DFT results

r2SCAN predicts that HfPd12Sn3 (space group P4/mmm, #123) has a mean interband ε2 from 800 to 2500 nm of 42.

r2SCAN predicts that La2IrGa2 (space group C2/m, #12) has a volume of 24.9 Å³/atom.

r2SCAN predicts that Y5Ru4Rh (space group P4/mmm, #123) has an interband ε2 (0.5 eV) of 50, an interband ε2 (0.75 eV) of 16, an interband ε2 (1 eV) of 8.0, an interband ε2 (1.25 eV) of 8.8, an interband ε2 (1.5 eV) of 11 and an interband ε2 (2 eV) of 11.

r²SCAN+rVV10 predicts that C4H12O6P2 (space group P-1, #2) has a mean Bader basin volume (C) of 9.5 Å³, a mean Bader basin volume (H) of 4.9 Å³, a mean Bader basin volume (P) of 3.5 Å³ and a mean Bader basin volume (O) of 18.1 Å³.

r2SCAN predicts that TlAlSn2F8 (space group P-1) has a formation energy of -2.81 eV/atom.

r²SCAN shifted to the HSE06 gap predicts that Na4SnO4 (sodium orthostannate) (space group P-1, #2) has a refractive index at 589 nm (at 28° from a) of 1.69, a refractive index at 589 nm (at 38° from b) of 1.69 and a refractive index at 589 nm (at 17° from c) of 1.73.

r2SCAN predicts that TaNiPtZn (space group F-43m) has a unscreened plasma energy of free electrons of 4.14 eV, a lowest plasmon of 15.81 eV, a sunlight absorbed by an opaque piece of 46 %, a daylight through a 10 nm film of 21 % and a mean interband ε2 from 800 to 2500 nm of 32.

r2SCAN gives LaRuAsO (space group P4/nmm, #129) an interband ε2 (0.5 eV) of 1.8, an interband ε2 (0.75 eV) of 4.4, an interband ε2 (1 eV) of 4.1, an interband ε2 (1.25 eV) of 4.5, an interband ε2 (1.5 eV) of 4.5 and an interband ε2 (2 eV) of 22.

r2SCAN gives La2Au3ZnSi4 (space group P-4m2, #115) an electrons per atom (filled shells, Zn 3d) of 9.9, a band centre from the Fermi level (filled shells, Zn 3d) of -7.82 eV, an electrons per atom (filled shells, Si 3p) of 3.1 and a band centre from the Fermi level (filled shells, Si 3p) of -3.70 eV.

r²SCAN+rVV10 predicts that ordered Cs0.5Rb2.5O (space group Amm2, #38) has an electrons per atom (filled shells, Cs 5p) of 5.9, a band centre from the Fermi level (filled shells, Cs 5p) of -9.86 eV, an electrons per atom (filled shells, Rb 4p) of 6.0, a band centre from the Fermi level (filled shells, Rb 4p) of -12.43 eV, an electrons per atom (filled shells, O 2p) of 5.3 and a band centre from the Fermi level (filled shells, O 2p) of -1.53 eV.

r²SCAN+rVV10 predicts that Sr2CuAsP (space group Pmmn, #59) has a field gradient Vzz (P) of -2.71 ×10²¹ V/m² and a field gradient's asymmetry (P) of 0.64.

r2SCAN predicts that Fe3Pd6Au (space group P21/m) has a resistivity times mean free path along worst axis of 20.1 ×10⁻¹⁶ Ω m² and a spin polarisation of current of 80 %.

r²SCAN+U+rVV10 predicts that MoAs2O7 (space group P2_1/c, #14) has an electrons per atom (filled shells, Mo 4d) of 3.4, a band centre from the valence band top (filled shells, Mo 4d) of -4.29 eV, an electrons per atom (filled shells, As 4s) of 1.0, a band centre from the valence band top (filled shells, As 4s) of -7.57 eV, an electrons per atom (filled shells, As 4p) of 1.4 and a band centre from the valence band top (filled shells, As 4p) of -4.73 eV.

r²SCAN+U shifted to the HSE06 gap predicts that Sr3CoSb2O9 (space group C2/m, #12) has a refractive index at long wavelengths of 1.97, an electronic permittivity of 3.88, a refractive index at 589 nm of 2.02, a birefringence at long wavelengths of 0.021, a birefringence at 589 nm of 0.024 and an onset of direct absorption at 1 per μm of 3.36 eV.

HSE06 gives Rb2MnFeH6 (space group P-3m1, #164) a theoretical band gap of 2.97 eV.

r²SCAN+rVV10 predicts that NaAg2RuBr8 (space group P2/m, #10) has a field gradient Vzz (Na) of 0.41 ×10²¹ V/m², a field gradient's asymmetry (Na) of 0.40, a quadrupole coupling size (Na) of 1.03 MHz, a highest NQR line (Na) of 0.527 MHz, a field gradient Vzz (Ag) of -1.99 ×10²¹ V/m² and a field gradient's asymmetry (Ag) of 0.34.